DFT results

| compound | case | functional | remark | lg(r/s⁻¹) per free surface site at 25 °C, starting from the gas at a pressure of 1 Torr | lg(r/s⁻¹) per free surface site at 250 °C, starting from the gas at a pressure of 1 Torr | lg(r/s⁻¹) per free surface site at 600 °C, starting from the gas at a pressure of 1 Torr |
|---|---|---|---|---|---|---|
| a-SiO₂ with an areal fluorine density of 4.1×10¹⁴ cm⁻² | etch step (*O)2SiF2 + CF3(g) → (*O)SiF2• + *OCF3 (CF3• breaking the Si-O back bond, from the O side; once the site has reacted with 1 HF), Si site with initial d(Si–F) = 1.56, 1.57 Å and d(Si–O) = 1.60, 1.60 Å, 1.45 nm² supercell | transition-state theory on RPBE//r2SCAN+rVV10 | r2SCAN+rVV10 missed its lab check on barriers; a structure isn't fully relaxed; one patch of a glass that a learned potential made; one site of one small amorphous model; semilocal DFT tends to lower or remove radicals' barriers; the surface is metastable, as it has a lower form | -65.4 | -36.6 | -21.1 |